When Sn2SeTe (space group Cm) is calculated with HSE, the theoretical band-gap energy is 0.7 eV.
We ran r²SCAN on Pt₂NiCu₂Al₅ (space group #8) and found that its theoretical band-gap energy is 0.0 eV.
We ran GGA-PBEsol on La₃Rh₄Sn₄ (space group #71) (in the La₃Rh₄Ge₄ lattice) and found that its theoretical band-gap energy is 0.0 eV.
We ran HSE on Cd₃SeTe₂ (space group #21) (remark: doubtful) and found that its theoretical band-gap energy is 0.8 eV.
We ran HSE06+D3 on C₂F₆Hg₂O₆S₂ (space group #2) (P = 1.5 GPa) and found that its theoretical band-gap energy is 4.9 eV.
When Ba₂ZnO₃ (space group #71) is calculated with GW (G0W0 from HSE06), the theoretical band-gap energy is 2.3 eV.
When CSe2 (space group P42/mnm) (at 0.5 GPa, started as P42/mnm) is calculated with GW (G0W0 from PBE), the theoretical band-gap energy is 4.2 eV.
When Zr₃Pt₂NiGe₃ (space group #156) is calculated with DSH+SOC, the theoretical band-gap energy is 0.8 eV.